Computed values

Within r²SCAN+rVV10, W3TeO12 (space group P1) is found to have a density of 7.39 g/cm³, an energy above competing phases of 13 meV/atom and a cohesive energy of 5.86 eV/atom.